- zinc-blende GaAs (F-43m), Ga on As's site next to a vacancy of As, charge +2, spin 1/2, about Cs symmetry, nucleus: As with 4 Ga at 2.44 to 2.47 Å, 3.99 Å from the atom with the most spin, mean of 2 alike: DFT-HSE06 (remark: probably depends on the cell's size; the isotropic part lacks core polarization; in a test radical the isotropic part was over 25% off the all-electron value) ⁷⁵As hyperfine principal component A1 (ordered by increasing magnitude) 17.7 MHz, ⁷⁵As principal hyperfine coupling constant of intermediate magnitude 20.1 MHz, largest-magnitude principal value of the ⁷⁵As hyperfine tensor 99.0 MHz